Within r²SCAN+rVV10, Nb2CSb2 (R-3m) is found to have a mean interband ε2 from 800 to 2500 nm of 30.
CaCoB (P4/nmm) was studied in r²SCAN+rVV10, where its mean interband ε2 from 800 to 2500 nm equals 29.